First-principles data

Task: estimate the r2SCAN+rVV10 result for InCl3 adsorbed on bare monoclinic HfO2(-111) (coverage 0.76 per nm², intact).
Answer: adsorbate net charge from Bader analysis -0.10 e and change in vacuum level on adsorption 0.58 eV